Computed values

HSE06 run on orthorhombic Ti2W2Co2NiPt (#65) finished: near-Fermi-level density of states (DOS, window half-width ≈ 0.2 eV) = 0.597 states/eV per atom
PBEsol run on monoclinic SbTeSe3 (#11), pressure: 1.5 GPa (remark: doubtful: the cell's symmetry or starting geometry may have kept it from a lower structure) finished: near-Fermi-level density of states (DOS, window half-width ≈ 0.2 eV) = 0.345 states/eV per atom
LDA run on orthorhombic MnPt2Al (#65) (remark: not the ground state) finished: near-Fermi-level density of states (DOS, window half-width ≈ 0.2 eV) = 0.521 states/eV per atom, avg. Fermi velocity vF = 3.812 10⁵ m/s, spin polarization ratio near the Fermi energy = -22.19 %, largest local magnetic moment (spin contribution) = 3.418 μ_B
HSE06 run on tetragonal NbFe2Al (#123) finished: near-Fermi-level density of states (DOS, window half-width ≈ 0.2 eV) = 0.136 states/eV per atom, Hill shear modulus = 149.3 GPa, isotropic Young's modulus in the Voigt–Reuss–Hill (VRH) scheme = 364.1 GPa, elastic stiffness coefficient c11 = 423.6 GPa, elastic stiffness coefficient c12 = 131.7 GPa, elastic stiffness coefficient c13 = 103.4 GPa
PBEsol run on cubic MgAu2Ga (#225), +2.4% (001) biaxial strain finished: near-Fermi-level density of states (DOS, window half-width ≈ 0.2 eV) = 0.285 states/eV per atom
r2SCAN run on tetragonal Ca2NiCu3Ga4 (#115) (remark: doubtful) finished: near-Fermi-level density of states (DOS, window half-width ≈ 0.2 eV) = 0.421 states/eV per atom
AM05 run on Sc3IrCu2Al3 (P-62m) finished: near-Fermi-level density of states (DOS, window half-width ≈ 0.2 eV) = 0.939 states/eV per atom
WC run on cubic MnNi2Li (#225), fixed MnPd2Li cell finished: near-Fermi-level density of states (DOS, window half-width ≈ 0.2 eV) = 0.523 states/eV per atom, avg. Fermi velocity vF = 4.141 10⁵ m/s, spin polarization ratio near the Fermi energy = -2.22 %, largest local magnetic moment (spin contribution) = 3.451 μ_B